Calculated properties

Crystal  Symmetry  System  Method  Result
Pd7In  I4/mmm  (100) facet, 5.9 Å film  DFT-PBEsol  density of states within about 0.2 eV of the Fermi level 1.459 states/eV per atom
Sc2Hf3ZrZn6  I4mm  -  DFT-PBEsol  density of states within about 0.4 eV of the Fermi level 0.700 states/eV per atom; energy of mixing from ScZr2Zn3 and ScHf2Zn3 in the P4/mmm structure -0.307 meV/atom
NaRhSe2  R3m  -  DFT-r2SCAN  formation energy -0.83 eV per atom
SrAuP  P63/mmc  (11-20) facet, 8.6 Å film  DFT-PBEsol  surface energy 0.91 J/m²